Simulation summary

According to r2SCAN on HSE06 geometries, a B–S defect pair (BSi–SSi) in Si-I (charge 0, spin 1/2, about C3v symmetry, nucleus: Si with 4 Si at 2.35 to 2.36 Å, 5.58 Å from the atom with the most spin, mean of 3 alike) (remark: probably depends on the cell's size) has a net spin on the atom (in its Voronoi cell) of 0.013 electrons.
According to ωB97M-V//ωB97X-D3(BJ), gaseous InCl2(NEt2) (name: dichloro(diethylamido)indium) has a In 5s share of the extra electron's orbital in the relaxed anion of 33 %, a In 5p share of the extra electron's orbital in the relaxed anion of 24 %, a Cl 3p share of the extra electron's orbital in the relaxed anion of 16 %, a N 2p share of the extra electron's orbital in the relaxed anion of 15 %, a share of the extra electron's orbital in the relaxed anion that lies outside the free atoms' occupied shells of 7 % and a root-mean-square radius of the extra electron's orbital in the relaxed anion of 2.2 Å.
At the transition-state theory on HSE06-D3(BJ)//r2SCAN+rVV10 level, the reaction O-H* + Hf(NMe2)4 → O-Hf(NMe2)3* + HNMe2 (Hf(NMe2)4 = tetrakis(dimethylamido)hafnium) on methylated amorphous SiO$_{2}$ as a model for SiOCH, with 2.8 Si–CH$_{3}$ nm⁻² and 1.4 OH nm⁻² (A = 1.45 nm², P = 10 Pa) (remark: not checked against measurements; an upper limit; one patch of a glass that a learned potential made; the slab may have a lower form) shows a Arrhenius activation energy of desorption of the gaseous product (250 °C) of 0.62 eV and a log10 of the rate constant of desorption of the gaseous product in s⁻¹ (250 °C) of 11.7.
According to transition-state theory on r2SCAN+rVV10, the reaction MoO2Cl2 → MoO2Cl* + Cl* at a full inhibitor layer of butanal (bound by butanal → C4H7O* + ½ H2; 4.0 per nm²), less one molecule per cell, on bare W(110) (1.48 nm² cell, gas at 10 Pa) (remark: not checked against measurements; an unconfirmed saddle; with estimated vibrations) has a log10 of the prefactor of the reaction from the adsorbed state in s⁻¹ (400 °C) of 13.2 and a log10 of the rate constant of the reaction from the adsorbed state in s⁻¹ (400 °C) of 12.5.
According to rev-vdW-DF2, Ag on S's site in free-standing monolayer 2H-WS2 (remark: not checked against measurements) has a formation energy when neutral (from fcc Ag and α-S) of 3.72 eV.
According to rev-vdW-DF2, CHC(O)O adsorbed on Ir(211) has a net Bader charge on the adsorbate of -0.79 e, a work function change on adsorption (one adsorbate per 1.09 nm²) of 0.08 eV and a highest harmonic wavenumber of the adsorbate of 2973 cm-1.
According to r²SCAN, an O atom (bonded to 2 In, 1 Ga and 1 Zn; 2.51 Å from the defect) at interstitial H (charge -1; as a hydroxyl; nearest metals Zn at 2.3 Å, Ga at 2.3 Å, In at 2.5 Å, Ga at 2.8 Å and In at 2.8 Å) in amorphous phase of InGaZnO$_{4}$ (3 K/ps quench) (remark: such values missed their lab check; a learned potential made the glass; it may ionize in a larger cell; metals trap two of the electrons, and in HSE06 such forms are almost never as stable as charge +1; the sign means little, as η is near 1) has a quadrupole coupling C_Q of ¹⁷O of 2.85 MHz and a field-gradient asymmetry η of 0.98.
At the ωB97M-V//ωB97X-D3(BJ) level, the reaction In(CH$_{3}$)$_{3}$(g) + SiH$_{3}$N(CH$_{3}$)$_{2}$(g) → In(N(CH$_{3}$)$_{2}$)(CH$_{3}$)$_{2}$(g) + SiH$_{3}$CH$_{3}$(g) (ligand exchange) (remark: not checked against measurements) shows an activation enthalpy at 298 K (from separated reactants, singlet path) of 57.4 kJ/mol.
At the HSE06 level, a substitutional P impurity at the N site (PN) in beta-Si$_{3}$N$_{4}$ (3-fold Si-coordinated N site, mean distance 1.73 Å, total magnetic moment 0 μB for q = +2 and 1 μB for q = +1) (remark: one charge is never the lowest (negative U); such values missed their lab check) shows an emission width at 0 K (electron capture at charge +2) of 0.61 eV.
According to RPBE on r2SCAN geometries, Mn on Ru's site at the coherent twin boundary on (111) in Ru in Fm-3m (remark: not checked against measurements) has a segregation energy (on the site nearest the fault plane, negative if bound) of 0.030 eV and a segregation energy (on the lowest site near the fault, negative if bound) of -0.048 eV.
At the optB88-vdW//rev-vdW-DF2 level, O$_{2}$ dissociation (O$_{2}$* → 2 O*) on Rh(111) with 1.3 preadsorbed acac ligands per nm² (1.57 nm² cell, acac: acetylacetonate) (remark: the same calculation in rev-vdW-DF2 missed its lab check on clean surfaces' barriers) shows an activation barrier from the adsorbed reactant of 0.04 eV and a reverse activation barrier from the separately adsorbed products of 2.69 eV.
According to rev-vdW-DF2, an ordered monolayer of the thiol C6H6S (R-SH → RS* + ½ H2, R = phenyl) on clean platinum (111) surface (coverage 5 molecules nm⁻², 2 per surface cell) (remark: this kind of calculation missed its lab check) has a monolayer thickness (from the uncoated surface's top atom to the molecules', not counting H) of 5.7 Å.
At the r²SCAN level, a missing Hf atom (VHf) in monoclinic HfO$_{2}$ (μ$_{tot}$(q = -1) = 1 μB, μ$_{tot}$(q = -2) = 0 μB, q = -2 in a metastable atomic configuration) (remark: one charge is never the lowest (negative U); such energies were too low in their lab check) shows a vertical emission energy if radiative (electron capture at charge -1) of 1.24 eV.
At the r2SCAN+rVV10 level, an Zn(0001) substrate with a pseudomorphic Ru coating (remark: this method missed its lab check on wetting) shows an energy per atom to add monolayer 1 from the unstrained bulk metal (negative if it wets) of 1.14 eV, an energy per atom to add monolayer 2 from the unstrained bulk metal of 0.10 eV, an energy per atom to add monolayer 3 from the unstrained bulk metal of 0.00 eV, a change in surface energy from the first monolayer, against the bulk metal of 3.13 J/m², a binding energy per atom of the first monolayer against free atoms (positive if bound) of 5.53 eV and an energy per atom to bury the first monolayer under the substrate's top layer of -0.75 eV.
According to r2SCAN+rVV10, the reaction [C2H5O]* + Hf(NEtMe)4 → NEtMe* + [C2H5O]Hf(NEtMe)3 (Hf(NEtMe)4 = tetrakis(ethylmethylamido)hafnium) at a full inhibitor layer of ethanol (bound by EtOH → C2H5O* + ½ H2; 4.7 per nm²), less one molecule per cell, on pristine Cu(111) (surface cell area 1.48 nm²) has a Bader charge of the reacting Cu atom at the transition state of 0.24 e, a Bader charge of the reacting O atom at the transition state of -1.25 e, a Bader charge of the reacting Hf atom at the transition state of 2.47 e and a Bader charge of the reacting N atom at the transition state of -1.09 e.
At the rev-vdW-DF2 level, ZnI adsorbed on the Mo (110) facet (remark: this method missed its lab check; a bond is so stretched that an adsorbate may be little more than its pieces) shows a formation energy (against Zn(s), HI(g) and H2(g)) of -2.78 eV.